Relaxed structures from a DFT study of interstitial C near the interface of nitrided SiO2 on the polar faces of 4H-SiC

They can include metastable forms and reference structures, such as a clean host or a free molecule. Learned potentials proposed many of the starting structures, and made any amorphous part.

A periodic cell (C84H3N13O62Si122, charge -2), relaxed in r2SCAN:
284
Lattice="11.0972 0 0 -0.4268 11.089 0 -0.4669 -0.38 26.8402" pbc="T T T"
C 8.01 0.735 0.547
Si 5.002 7.943 0.504
N 5.495 9.747 0.477
C 6.356 6.524 0.556
C 2.031 2.03 0.731
C 0.229 7.926 0.721
C 10.134 2.928 0.813
N 4.996 1.37 0.943
C 1.208 5.033 0.904
N 8.375 8.795 0.854
N 10.54 10.958 0.904
N 7.081 3.611 0.968
N 4.166 4.257 0.996
N 9.237 5.817 1.009
N 2.438 10.202 0.953
C 3.331 7.25 1.144
Si 7.085 10.026 1.157
Si 9.73 1.129 1.316
Si 8.007 7.08 1.346
Si 10.044 9.267 1.281
Si 4.163 10.644 1.346
Si 1.585 0.282 1.37
Si 6.655 1.903 1.35
Si 3.763 2.564 1.387
Si 0.765 3.311 1.446
Si 8.757 4.134 1.427
Si 5.809 4.811 1.373
Si 2.039 8.489 1.428
Si 2.934 5.511 1.489
Si -0.168 6.236 1.484
C 4.308 8.065 2.118
C 7.063 9.997 3.144
C 9.654 1.11 3.223
C 6.69 1.84 3.25
C 7.933 7.045 3.248
C 10.079 9.225 3.213
C 1.553 0.354 3.269
C 3.682 2.569 3.288
C 0.714 3.303 3.317
C 8.803 4.073 3.304
C 5.819 4.818 3.283
C -0.152 6.264 3.339
C 1.893 8.494 3.325
C 4.132 10.727 3.26
C 2.837 5.505 3.373
C 4.914 7.688 3.462
Si 3.655 8.983 3.814
Si 8.776 10.455 3.819
Si 6.24 0.118 3.87
Si 3.274 0.842 3.893
Si 0.271 1.575 3.891
Si 8.378 2.337 3.885
Si 5.402 3.077 3.884
Si 2.419 3.794 3.948
Si 10.516 4.541 3.927
Si 7.512 5.32 3.902
Si 1.558 6.77 3.94
Si 9.644 7.52 3.888
Si 6.634 8.263 3.858
Si 0.665 9.722 3.906
Si 4.533 5.995 3.993
C 6.24 0.118 5.792
C 3.254 0.856 5.805
C 0.262 1.587 5.795
C 8.379 2.335 5.792
C 5.402 3.076 5.796
C 2.406 3.802 5.838
C 10.515 4.55 5.818
C 7.52 5.309 5.806
C 1.552 6.771 5.841
C 9.647 7.519 5.796
C 6.659 8.263 5.788
C 3.647 9.014 5.822
C 0.671 9.729 5.81
C 8.787 10.46 5.751
C 4.54 6.012 5.871
Si 1.546 0.354 6.407
Si 9.65 1.088 6.388
Si 6.672 1.838 6.41
Si 3.696 2.577 6.417
Si 0.697 3.312 6.42
Si 8.797 4.069 6.404
Si 5.821 4.798 6.442
Si 2.834 5.535 6.445
Si -0.164 6.29 6.415
Si 7.937 7.035 6.416
Si 4.936 7.777 6.406
Si 1.971 8.509 6.435
Si 10.069 9.242 6.41
Si 7.086 9.977 6.404
Si 4.098 10.706 6.421
C 1.553 0.354 8.3
C 9.656 1.088 8.284
C 6.676 1.848 8.319
C 3.705 2.589 8.311
C 0.701 3.322 8.313
C 8.795 4.074 8.292
C 5.823 4.801 8.34
C 2.84 5.545 8.332
C -0.171 6.294 8.307
C 7.947 7.029 8.326
C 4.957 7.764 8.328
C 10.079 9.245 8.321
C 7.092 9.979 8.316
C 4.11 10.722 8.338
C 1.965 8.498 8.352
Si -0.149 -0.12 8.936
Si 7.953 0.613 8.936
Si 2.005 2.067 8.898
Si 10.06 2.822 8.873
Si 7.103 3.576 8.946
Si 1.127 5.082 8.907
Si 9.233 5.791 8.939
Si 6.237 6.535 8.95
Si 8.375 8.757 8.945
Si 4.969 1.354 8.951
Si 4.114 4.313 8.961
Si 3.254 7.268 8.967
Si 0.256 8.009 8.96
Si 5.385 9.482 8.952
Si 2.4 10.223 8.963
C 10.059 2.825 10.732
C 7.96 0.623 10.846
C 2.018 2.061 10.769
C 1.134 5.097 10.777
C -0.137 -0.107 10.854
C 4.967 1.36 10.856
C 7.113 3.585 10.851
C 4.121 4.319 10.881
C 9.242 5.79 10.854
C 6.248 6.536 10.859
C 3.251 7.262 10.886
C 0.248 8.007 10.882
C 8.384 8.768 10.851
C 5.385 9.475 10.866
C 2.396 10.221 10.887
Si 0.704 3.324 11.167
Si 9.681 1.133 11.444
Si 8.839 4.054 11.449
Si 1.563 0.386 11.51
Si 6.674 1.863 11.454
Si 3.679 2.592 11.478
Si 5.841 4.813 11.491
Si 2.818 5.533 11.505
Si -0.149 6.268 11.503
Si 7.962 7.038 11.451
Si 4.959 7.744 11.504
Si 1.956 8.488 11.5
Si 10.089 9.271 11.486
Si 7.091 9.989 11.465
Si 4.113 10.72 11.474
C 0.712 3.321 12.896
C 6.662 1.878 13.33
C 7.977 7.052 13.324
C 9.702 1.163 13.35
C 3.667 2.607 13.396
C 8.88 4.043 13.375
C 5.886 4.828 13.416
C 4.946 7.719 13.435
C 1.945 8.482 13.393
C 10.089 9.307 13.403
C 7.086 10.003 13.36
C 4.114 10.71 13.372
C 1.57 0.413 13.514
C 2.804 5.498 13.457
C -0.148 6.247 13.47
Si 0.334 1.831 13.917
Si 8.385 2.352 13.938
Si 2.19 3.73 13.912
Si -0.396 4.376 13.919
Si 7.648 5.325 13.946
Si 3.663 8.982 13.942
Si 6.232 0.154 13.962
Si 3.313 0.884 14.027
Si 5.403 3.125 14.006
Si 9.658 7.578 13.973
Si 6.677 8.258 13.989
Si 8.782 10.547 13.956
Si 4.535 5.961 14.073
Si 1.549 6.733 14.105
Si 0.695 9.743 14.083
C 0.709 3.292 15.218
H 6.692 8.251 15.472
O 8.372 2.187 15.581
O 7.962 5.442 15.563
O 3.473 8.956 15.569
O 8.536 10.73 15.596
N 6.282 0.407 15.712
O 3.623 0.972 15.657
O 4.554 5.692 15.721
N 9.501 7.772 15.689
N 5.367 3.108 15.773
N 0.716 9.443 15.837
N 1.629 6.813 15.891
Si 7.907 0.749 16.204
Si 5.044 1.469 16.313
H 0.692 3.268 16.308
Si 2.119 8.462 16.312
Si 8.993 6.317 16.454
O 10.368 5.453 16.748
Si -0.636 8.782 16.715
Si 5.02 4.507 16.751
Si 0.62 6.277 17.213
O 6.135 5.178 17.737
O 0.029 7.706 17.749
O 7.919 0.864 17.78
O 3.921 3.954 17.849
O 8.231 6.781 17.771
O 2.583 8.491 17.838
O 9.73 9.69 17.842
O 4.897 1.528 17.931
O 1.205 5.698 18.632
Si 6.894 6.349 18.556
O 5.978 7.68 18.716
O 0.311 0.639 18.774
Si 4.001 2.614 18.773
O 2.508 2.033 18.972
Si 10.021 10.487 19.215
Si 7.641 0.412 19.297
Si 2.491 8.905 19.382
O 6.06 10.355 19.35
O 2.12 10.479 19.43
Si 1.721 0.778 19.57
O 9.034 -0.192 19.808
Si 5.568 8.848 19.77
O 7.48 5.803 19.95
O 3.973 8.802 20.001
O 7.456 1.79 20.111
O 10.188 6.227 20.112
Si 0.724 6.415 20.056
O 1.451 7.889 20.104
O 4.638 2.831 20.227
O -0.36 9.836 20.55
Si 8.854 5.55 20.783
O 8.988 3.92 20.91
O 1.351 0.937 21.15
O 6.257 8.447 21.158
Si 7.958 2.735 21.347
O 1.256 5.727 21.419
Si 5.184 2.648 21.741
Si 0.207 10.714 21.823
O 6.591 3.44 21.863
O 5.577 1.11 22.104
O 8.656 6.241 22.21
O 7.634 10.374 22.169
O 8.658 1.812 22.481
Si 6.617 9.174 22.542
O 1.317 9.975 22.736
O 10.532 0.035 22.794
O 4.051 3.099 22.773
Si 8.969 0.309 23.017
Si 1.311 5.791 23.041
O 5.332 9.856 23.249
Si 5.339 0.309 23.497
O 1.918 4.384 23.495
Si 7.802 6.59 23.53
O 4.691 7.056 23.455
O 7.316 8.132 23.508
O 2.164 7.005 23.648
O 3.754 0.396 23.696
O 6.591 5.556 23.676
O -0.127 6 23.71
Si 3.25 3.68 24.053
Si 2.153 10.449 24.057
Si 3.459 7.698 24.291
O 8.606 -0.003 24.573
O 2.929 9.171 24.641
Si 5.316 5.959 24.657
O 6.163 0.921 24.759
O 4.242 4.719 24.761
O 8.739 6.619 24.828
O 1.629 0.131 25.1
O 2.667 2.565 25.076
Si 10.181 6.026 25.126
O -0.019 2.128 25.22
O 8.314 2.358 25.327
Si 7.613 0.88 25.534
O 9.988 4.447 25.481
Si 1.471 1.646 25.701
O 4.231 7.229 25.673
Si 9.766 2.889 25.843
O 6.261 5.852 26.026
O -0.148 7.072 26.137
H 0.803 4.658 26.655

A periodic cell (C84H3N13O62Si122, charge -2), relaxed in r2SCAN:
284
Lattice="11.0972 0 0 -0.4268 11.089 0 -0.4669 -0.38 26.8402" pbc="T T T"
C 3.194 7.294 0.178
C 6.425 6.518 0.441
C 8.011 0.747 0.563
Si 4.997 7.836 0.641
C 2.054 2.093 0.732
C 0.219 7.984 0.699
N 5.437 9.625 0.734
C 10.17 2.981 0.821
N 5.023 1.421 0.947
N 8.396 8.827 0.874
N 2.481 10.283 0.927
N 10.568 11.001 0.913
N 7.109 3.656 1.001
N 4.217 4.339 1.007
C 1.304 5.152 0.957
N 9.27 5.85 1.007
Si 2.1 8.519 1.232
Si 7.103 10.022 1.235
Si 9.758 1.172 1.322
Si 8.04 7.103 1.335
Si 10.067 9.313 1.307
Si 4.165 10.769 1.343
Si 1.61 0.343 1.373
Si 6.689 1.96 1.367
Si 3.783 2.666 1.382
Si 0.822 3.419 1.447
Si 8.784 4.171 1.439
Si 5.823 4.911 1.423
Si 3.191 5.821 1.547
Si -0.118 6.273 1.48
C 4.514 7.18 2.176
C 9.681 1.14 3.228
C 7.95 7.062 3.244
C 1.993 8.489 3.209
C 10.116 9.252 3.223
C 7.109 10.019 3.184
C 1.584 0.38 3.265
C 6.714 1.861 3.264
C 3.715 2.602 3.289
C 0.742 3.332 3.32
C 8.838 4.102 3.318
C 5.869 4.839 3.33
C -0.128 6.303 3.344
C 4.148 10.718 3.251
C 2.849 5.528 3.429
C 4.936 7.732 3.506
Si 8.82 10.487 3.84
Si 6.27 0.136 3.877
Si 3.3 0.871 3.887
Si 0.299 1.607 3.888
Si 8.406 2.367 3.894
Si 5.435 3.106 3.902
Si 10.55 4.572 3.93
Si 7.545 5.337 3.926
Si 1.596 6.782 3.935
Si 9.666 7.541 3.887
Si 6.665 8.277 3.883
Si 3.677 9.002 3.924
Si 0.727 9.725 3.859
Si 2.439 3.827 3.95
Si 4.557 6.02 4.001
C 6.265 0.133 5.799
C 3.285 0.87 5.801
C 0.289 1.603 5.794
C 8.406 2.354 5.801
C 5.427 3.088 5.812
C 2.43 3.811 5.848
C 10.544 4.57 5.824
C 7.549 5.329 5.826
C 1.576 6.799 5.843
C 9.668 7.537 5.798
C 6.688 8.283 5.808
C 3.677 9.021 5.843
C 0.712 9.735 5.782
C 8.818 10.481 5.763
C 4.565 6.015 5.902
Si 1.574 0.366 6.395
Si 9.679 1.108 6.394
Si 6.698 1.856 6.419
Si 3.72 2.593 6.423
Si 0.724 3.328 6.423
Si 8.826 4.089 6.412
Si 2.858 5.547 6.445
Si -0.14 6.309 6.415
Si 7.965 7.052 6.428
Si 4.972 7.768 6.425
Si 1.988 8.519 6.449
Si 10.103 9.258 6.402
Si 7.115 9.994 6.415
Si 4.128 10.73 6.433
Si 5.845 4.811 6.456
C 1.576 0.364 8.293
C 9.679 1.102 8.29
C 6.699 1.859 8.327
C 3.727 2.599 8.317
C 0.72 3.332 8.318
C 8.818 4.086 8.3
C 2.855 5.556 8.337
C -0.15 6.308 8.309
C 7.97 7.043 8.336
C 4.98 7.777 8.339
C 10.106 9.258 8.317
C 7.116 9.995 8.324
C 4.132 10.732 8.342
C 5.847 4.81 8.354
C 1.988 8.512 8.357
Si -0.126 -0.108 8.936
Si 7.977 0.626 8.943
Si 2.025 2.077 8.897
Si 10.082 2.834 8.88
Si 1.145 5.093 8.909
Si 9.254 5.803 8.943
Si 8.4 8.771 8.947
Si 4.991 1.367 8.955
Si 7.126 3.587 8.954
Si 4.133 4.324 8.962
Si 6.26 6.544 8.957
Si 3.274 7.277 8.97
Si 0.276 8.02 8.962
Si 5.409 9.492 8.958
Si 2.42 10.236 8.965
C 10.074 2.832 10.739
C 2.034 2.067 10.77
C 1.148 5.104 10.778
C -0.119 -0.099 10.856
C 7.979 0.631 10.853
C 4.985 1.367 10.86
C 7.131 3.592 10.858
C 4.136 4.326 10.881
C 9.258 5.798 10.857
C 6.264 6.543 10.864
C 3.268 7.27 10.888
C 0.266 8.016 10.882
C 8.404 8.777 10.853
C 5.404 9.483 10.87
C 2.413 10.231 10.888
Si 0.72 3.331 11.169
Si 9.699 1.141 11.45
Si 1.579 0.394 11.512
Si 6.692 1.87 11.458
Si 3.695 2.598 11.476
Si 8.855 4.061 11.455
Si 5.855 4.819 11.491
Si 2.832 5.539 11.5
Si -0.135 6.275 11.501
Si 7.978 7.046 11.45
Si 4.975 7.75 11.507
Si 1.973 8.496 11.499
Si 10.107 9.28 11.487
Si 7.11 9.996 11.467
Si 4.131 10.726 11.476
C 0.723 3.325 12.898
C 6.676 1.88 13.333
C 7.988 7.056 13.322
C 9.716 1.169 13.358
C 3.678 2.609 13.394
C 8.892 4.049 13.385
C 5.893 4.829 13.414
C 2.813 5.501 13.443
C 4.958 7.721 13.438
C 1.958 8.488 13.39
C 10.104 9.312 13.405
C 7.103 10.005 13.362
C 4.127 10.711 13.373
C 1.581 0.416 13.516
C -0.139 6.252 13.463
Si 0.349 1.837 13.921
Si 8.398 2.356 13.947
Si 2.203 3.735 13.908
Si -0.384 4.382 13.921
Si 7.649 5.33 13.941
Si 3.675 8.983 13.946
Si 6.247 0.155 13.959
Si 3.324 0.885 14.022
Si 5.414 3.124 14.002
Si 9.667 7.582 13.969
Si 6.689 8.261 13.99
Si 8.797 10.551 13.962
Si 4.538 5.961 14.067
Si 1.558 6.735 14.085
Si 0.708 9.745 14.086
C 0.727 3.302 15.22
H 6.703 8.255 15.472
O 8.38 2.186 15.591
O 7.926 5.457 15.562
O 3.48 8.945 15.574
O 8.55 10.732 15.604
N 6.295 0.399 15.707
O 3.629 0.964 15.651
O 4.526 5.672 15.712
N 9.494 7.781 15.684
N 5.372 3.097 15.768
N 0.729 9.432 15.841
N 1.625 6.799 15.864
Si 7.915 0.745 16.21
Si 5.053 1.456 16.3
H 0.714 3.277 16.31
Si 2.126 8.438 16.308
Si 8.963 6.331 16.443
Si 4.995 4.488 16.74
O 10.332 5.449 16.708
Si -0.628 8.773 16.712
Si 0.601 6.25 17.161
O 6.096 5.184 17.719
O 0.031 7.677 17.728
O 7.908 0.853 17.79
O 3.908 3.914 17.842
O 8.19 6.797 17.756
O 2.592 8.418 17.836
O 4.905 1.496 17.916
O 9.748 9.67 17.85
Si 6.848 6.357 18.531
O 1.178 5.633 18.564
O 5.932 7.681 18.728
O 0.262 0.641 18.816
Si 3.991 2.565 18.752
O 2.503 1.969 18.943
Si 9.998 10.461 19.233
Si 7.61 0.378 19.296
O 6.006 10.344 19.348
Si 2.45 8.838 19.376
O 2.048 10.406 19.384
Si 1.702 0.733 19.562
O 8.987 -0.265 19.8
Si 5.517 8.844 19.784
O 7.414 5.788 19.922
O 10.121 6.189 19.985
Si 0.664 6.339 19.975
O 3.925 8.776 20.025
O 7.421 1.738 20.139
O 1.416 7.8 20.085
O 4.634 2.756 20.206
O -0.38 9.818 20.573
Si 8.811 5.525 20.701
O 8.914 3.9 20.861
O 1.389 0.893 21.153
O 6.216 8.47 21.182
O 1.105 5.56 21.32
Si 7.912 2.715 21.35
Si 5.126 2.563 21.733
Si 0.204 10.7 21.838
O 6.527 3.37 21.897
O 5.485 1.031 22.145
O 8.661 6.232 22.126
O 7.598 10.455 22.166
O 8.658 1.856 22.499
Si 6.634 9.222 22.542
O 3.939 3.025 22.698
O 10.52 0.063 22.779
O 1.282 9.953 22.776
Si 1.326 5.786 22.911
Si 8.967 0.352 23.029
O 2.435 6.956 23.102
O 5.352 9.809 23.322
O 6.421 5.751 23.434
Si 7.79 6.62 23.418
O 7.419 8.185 23.45
O 1.894 4.401 23.483
Si 5.318 0.248 23.564
O -0.004 6.179 23.728
O 3.75 0.253 23.855
Si 3.199 3.628 24.002
Si 2.076 10.369 24.144
Si 2.976 7.464 24.544
O 8.617 0.031 24.583
O 4.579 7.196 24.64
O 4.312 4.584 24.67
Si 5.392 5.778 24.685
O 8.693 6.447 24.709
O 6.171 0.924 24.775
O 2.663 9.021 24.773
O 2.637 2.533 25.036
O 1.557 0.12 25.136
Si 10.196 6.057 25.09
O -0.042 2.118 25.217
O 8.319 2.397 25.347
O 10.094 4.469 25.441
Si 7.624 0.911 25.552
Si 1.443 1.648 25.71
O 2.231 6.6 25.684
Si 9.785 2.931 25.85
O 6.377 5.715 25.955
O -0.381 7.208 26.12
H 0.934 4.797 26.708

A periodic cell (C84H3N13O62Si122, charge -1, net moment 1 μB), relaxed in r2SCAN:
284
Lattice="11.0972 0 0 -0.4268 11.089 0 -0.4669 -0.38 26.8402" pbc="T T T"
C 8.017 0.754 0.546
Si 5.117 8.05 0.516
C 6.363 6.564 0.551
N 5.553 9.755 0.575
C 2.024 2.028 0.727
C 0.199 7.933 0.73
C 10.125 2.931 0.807
N 4.99 1.355 0.942
C 1.181 5.013 0.911
N 8.38 8.808 0.863
N 2.423 10.203 0.944
N 10.533 10.965 0.904
N 7.068 3.624 0.953
N 4.156 4.246 0.993
N 9.234 5.819 1.001
Si 7.145 10.068 1.202
Si 9.729 1.142 1.318
Si 6.652 1.908 1.346
Si 10.041 9.279 1.292
Si 1.571 0.29 1.37
Si 3.752 2.547 1.389
Si 8.753 4.135 1.425
Si 5.799 4.816 1.37
Si 8.028 7.089 1.352
C 3.151 7.172 1.361
Si 1.956 8.524 1.444
Si 4.143 10.655 1.363
Si 0.745 3.297 1.452
Si 2.887 5.41 1.539
Si -0.175 6.235 1.49
C 4.172 7.98 2.015
C 9.65 1.117 3.223
C 6.683 1.849 3.242
C 7.925 7.051 3.241
C 10.075 9.232 3.219
C 7.076 10.017 3.154
C 1.546 0.356 3.269
C 3.677 2.562 3.286
C 0.706 3.3 3.32
C 8.796 4.077 3.297
C 5.815 4.827 3.27
C -0.162 6.266 3.34
C 1.878 8.508 3.344
C 4.127 10.712 3.257
C 2.823 5.478 3.408
C 4.891 7.702 3.356
Si 6.62 8.275 3.83
Si 3.639 8.99 3.848
Si 8.782 10.466 3.837
Si 6.239 0.127 3.872
Si 3.265 0.838 3.898
Si 0.264 1.577 3.9
Si 8.373 2.342 3.887
Si 5.395 3.08 3.884
Si 10.509 4.541 3.932
Si 7.509 5.323 3.9
Si 9.638 7.527 3.895
Si 0.651 9.733 3.926
Si 2.407 3.773 3.973
Si 4.529 6.001 3.976
Si 1.545 6.768 3.951
C 6.234 0.123 5.785
C 3.25 0.852 5.802
C 0.256 1.587 5.797
C 8.373 2.337 5.788
C 5.395 3.081 5.79
C 2.399 3.793 5.85
C 10.509 4.55 5.817
C 7.514 5.311 5.797
C 1.543 6.771 5.842
C 9.639 7.522 5.795
C 6.642 8.265 5.761
C 3.647 9.004 5.811
C 0.664 9.733 5.819
C 8.783 10.463 5.756
C 4.535 6.025 5.851
Si 1.54 0.357 6.417
Si 9.645 1.091 6.395
Si 6.667 1.843 6.412
Si 3.692 2.574 6.425
Si 0.689 3.311 6.43
Si 8.791 4.071 6.406
Si 5.815 4.803 6.438
Si 2.828 5.534 6.444
Si -0.173 6.29 6.42
Si 7.928 7.038 6.41
Si 4.935 7.775 6.415
Si 1.961 8.506 6.441
Si 10.063 9.244 6.42
Si 7.079 9.978 6.399
Si 4.096 10.707 6.423
C 1.549 0.356 8.301
C 9.65 1.09 8.283
C 6.67 1.849 8.313
C 3.702 2.587 8.31
C 0.694 3.322 8.314
C 8.789 4.075 8.288
C 5.816 4.803 8.33
C 2.837 5.545 8.325
C -0.176 6.295 8.305
C 7.94 7.031 8.316
C 4.953 7.764 8.323
C 1.962 8.499 8.348
C 10.074 9.245 8.321
C 7.086 9.978 8.306
C 4.105 10.719 8.331
Si -0.154 -0.119 8.94
Si 7.948 0.613 8.935
Si 2.001 2.068 8.902
Si 10.054 2.824 8.876
Si 7.097 3.577 8.944
Si 1.123 5.083 8.907
Si 9.226 5.793 8.938
Si 6.234 6.535 8.95
Si 8.37 8.758 8.945
Si 4.965 1.353 8.951
Si 4.11 4.313 8.962
Si 3.25 7.267 8.968
Si 0.251 8.009 8.963
Si 5.381 9.481 8.952
Si 2.395 10.223 8.965
C 10.055 2.825 10.731
C 7.956 0.621 10.84
C 2.015 2.061 10.767
C 7.109 3.586 10.844
C 1.133 5.097 10.773
C 9.239 5.791 10.848
C 8.381 8.767 10.846
C -0.14 -0.107 10.852
C 4.964 1.358 10.851
C 4.118 4.319 10.876
C 6.245 6.535 10.853
C 3.249 7.261 10.882
C 0.246 8.008 10.878
C 5.382 9.475 10.86
C 2.393 10.221 10.882
Si 0.701 3.325 11.167
Si 9.678 1.133 11.444
Si 8.835 4.054 11.448
Si 1.56 0.387 11.511
Si 6.671 1.863 11.451
Si 3.677 2.592 11.477
Si 5.839 4.813 11.49
Si 2.816 5.532 11.505
Si -0.152 6.267 11.502
Si 7.959 7.037 11.45
Si 4.957 7.743 11.503
Si 1.954 8.488 11.499
Si 10.086 9.271 11.485
Si 7.088 9.989 11.463
Si 4.111 10.719 11.472
C 0.71 3.321 12.894
C 9.701 1.162 13.346
C 6.661 1.877 13.323
C 7.976 7.051 13.321
C 3.666 2.606 13.391
C 8.879 4.043 13.37
C 5.886 4.828 13.411
C 4.945 7.718 13.43
C 1.944 8.482 13.387
C 10.088 9.305 13.399
C 7.085 10.001 13.354
C 4.113 10.709 13.365
C 1.568 0.412 13.508
C 2.804 5.497 13.453
C -0.149 6.246 13.465
Si 0.333 1.831 13.915
Si 8.384 2.352 13.933
Si 2.189 3.729 13.91
Si -0.397 4.375 13.917
Si 7.648 5.323 13.944
Si 3.663 8.982 13.937
Si 6.232 0.153 13.956
Si 3.311 0.883 14.021
Si 5.403 3.124 14.002
Si 9.657 7.576 13.97
Si 6.676 8.258 13.987
Si 8.781 10.545 13.952
Si 4.535 5.961 14.071
Si 1.55 6.733 14.101
Si 0.693 9.742 14.079
C 0.707 3.29 15.215
H 6.691 8.252 15.469
O 3.622 0.971 15.649
O 8.371 2.185 15.575
O 7.968 5.436 15.561
O 3.474 8.961 15.562
O 8.536 10.727 15.591
N 6.282 0.403 15.703
O 4.563 5.693 15.719
N 9.504 7.764 15.685
N 5.37 3.106 15.767
N 0.715 9.442 15.832
N 1.636 6.816 15.882
Si 7.907 0.746 16.196
Si 5.045 1.465 16.302
H 0.691 3.265 16.305
Si 2.12 8.466 16.305
Si 9.003 6.308 16.451
Si 5.028 4.506 16.747
O 10.381 5.448 16.746
Si -0.634 8.774 16.711
Si 0.633 6.274 17.205
O 6.14 5.175 17.741
O 0.038 7.701 17.743
O 7.916 0.861 17.772
O 3.926 3.952 17.842
O 8.244 6.769 17.771
O 2.584 8.5 17.831
O 9.722 9.676 17.836
O 4.895 1.517 17.919
O 1.242 5.698 18.617
Si 6.905 6.345 18.555
O 0.316 0.626 18.75
O 5.992 7.677 18.724
Si 3.998 2.605 18.751
O 2.502 2.036 18.954
Si 10.022 10.482 19.2
Si 7.647 0.41 19.287
Si 2.495 8.91 19.374
O 6.069 10.35 19.356
O 2.126 10.483 19.436
Si 1.718 0.78 19.552
O 9.042 -0.183 19.802
Si 5.569 8.846 19.767
O 7.496 5.812 19.957
Si 0.755 6.409 20.039
O 3.976 8.799 19.992
O 7.457 1.788 20.103
O 10.222 6.199 20.07
O 1.462 7.888 20.101
O 4.641 2.806 20.207
O -0.36 9.834 20.54
Si 8.889 5.544 20.749
O 8.994 3.916 20.901
O 1.338 0.949 21.13
O 6.23 8.444 21.174
Si 7.962 2.733 21.333
O 1.279 5.73 21.419
Si 5.192 2.614 21.709
O 6.586 3.427 21.85
Si 0.206 10.721 21.803
O 5.6 1.085 22.093
O 8.753 6.258 22.179
O 7.648 10.379 22.157
O 8.661 1.82 22.477
Si 6.635 9.183 22.536
O 4.049 3.06 22.739
O 1.323 9.986 22.713
O 10.541 0.039 22.791
Si 8.979 0.318 23.004
Si 1.368 5.799 23.034
O 5.369 9.855 23.286
Si 5.353 0.305 23.495
O 1.957 4.387 23.506
Si 7.887 6.605 23.48
O 7.359 8.123 23.468
O 6.702 5.509 23.594
O 2.297 6.971 23.614
O 3.767 0.41 23.683
O -0.048 6.041 23.741
O 4.807 7.125 23.851
Si 3.271 3.633 24.029
Si 2.158 10.465 24.025
Si 3.426 7.687 24.497
O 8.609 0.011 24.564
Si 5.457 5.797 24.581
O 2.934 9.202 24.619
O 4.337 4.636 24.724
O 6.161 0.936 24.766
O 8.773 6.619 24.81
O 1.631 0.137 25.08
O 2.681 2.558 25.083
Si 10.217 6.037 25.127
O -0.015 2.137 25.218
O 8.315 2.378 25.323
Si 7.619 0.895 25.521
O 10.008 4.459 25.477
Si 1.471 1.641 25.692
Si 9.772 2.9 25.835
O 6.23 5.955 25.998
O 3.756 7.314 26.032
O -0.14 7.089 26.154
H 0.805 4.643 26.664
